aminated (001) surface of monoclinic HfO2 with bridging NH2 and OH densities of 3.8 and 3.8 nm⁻², respectively, MoOCl4 adsorbed, in-plane cell area 1.06 nm², pressure of the gas 10 Pa / transition-state theory on rev-vdW-DF2//r²SCAN+rVV10 (remark: not checked against measurements; the slab has a lower form) / base-10 logarithm of the equilibrium fractional coverage of the intact adsorbate at 250 °C, without reactions: -5.8
bare W(110), bis(acetylacetonato)dioxomolybdenum adsorbed on a full inhibitor layer of bis(dimethylamino)dimethylsilane (bound by SiMe2(NMe2)2 → SiC4H12N* + C2H6N*; 1.3 per nm²), less one molecule per cell,, 1.48 nm² cell, gas at 10 Pa / transition-state theory on optB88-vdW//r²SCAN+rVV10 (remark: not checked against measurements; with estimated vibrations) / base-10 logarithm of the equilibrium fractional coverage of the intact adsorbate at 250 °C, without reactions: 0.0
clean TiN(100) surface, tricarbonyl(trimethylenemethane)ruthenium adsorbed on a full inhibitor layer of (dimethylamino)dimethyl(octyl)silane (bound by SiMe2(nOct)(NMe2) → SiC12H28N* + ½ H2; 1.1 per nm²), less one molecule per cell,, in-plane cell area 1.78 nm², pressure of the gas 10 Pa / transition-state theory on r²SCAN+rVV10 (remark: not checked against measurements; its electronic state is in doubt; with estimated vibrations) / base-10 logarithm of the equilibrium fractional coverage of the intact adsorbate at 250 °C, without reactions: 0.0
clean ruthenium (0001) surface, tricarbonyl(trimethylenemethane)ruthenium adsorbed on a full inhibitor layer of 1-octanethiol (bound by OctSH → C8H17S* + ½ H2; 5.7 per nm²), less one molecule per cell,, in-plane cell area 1.57 nm², pressure of the gas 10 Pa / transition-state theory on rev-vdW-DF2//r²SCAN+rVV10 (remark: not checked against measurements; the reference layer relaxed to a lower form; with estimated vibrations) / base-10 logarithm of the equilibrium fractional coverage of the intact adsorbate at 250 °C, without reactions: -11.7